AcScWO6 [P312] was studied in hybrid DFT (HSE06), where its calculated smallest valence-to-conduction band gap at the same k-point equals 4.817 eV.
Al7PAs5Sb [R3m, #160] was studied in hybrid DFT (HSE06), where its calculated smallest valence-to-conduction band gap at the same k-point equals 1.503 eV.
Within DD-RSH-CAM, ScBi2SbS6 [P1, #1] is found to have a calculated smallest valence-to-conduction band gap at the same k-point of 2.560 eV.
Within hybrid DFT (HSE06), ordered Cs0.25K0.75Cl [Cmmm, #65] (+4.5% biaxial (010) strain at constant perpendicular cell length) is found to have a calculated smallest valence-to-conduction band gap at the same k-point of 5.936 eV, an E_strain of 14.84 meV atom⁻¹ and a mean in-plane normal stress in the tension-positive convention of 1.307 GPa.